First-principles data

At the PBEsol + Boltzmann transport with a constant mean free path level, orthorhombic Pd5Ba2Ge4 (Cmce, No. 64) (r2SCAN-relaxed structure, c < a < b) (remark: not checked against measurements) shows an orbital MR (B ⊥ I, Bλ = 100 T nm, three-axis average) of 3.6 %, an orbital MR (B ⊥ I, Bλ = 1000 T nm, three-axis average) of 68 %, an orbital Δρ/ρ (B ∥ I, three-axis average, Bℓ = 100 T nm) of 1.4 % and an orbital Δρ/ρ (B ∥ I, three-axis average, Bℓ = 1000 T nm) of 18 %.
According to r2SCAN+SOC + Boltzmann transport with a constant mean free path, cubic Ga7Pd3 (Im-3m, No. 229) (geometry optimized at the r²SCAN level) (remark: not checked against measurements) has an orbital MR (B ⊥ I, Bλ = 100 T nm, three-axis average) of 3.4 %, an orbital MR (B ⊥ I, Bλ = 1000 T nm, three-axis average) of 64 %, an orbital Δρ/ρ (B ∥ I, three-axis average, Bℓ = 100 T nm) of 2.3 % and an orbital Δρ/ρ (B ∥ I, three-axis average, Bℓ = 1000 T nm) of 36 %.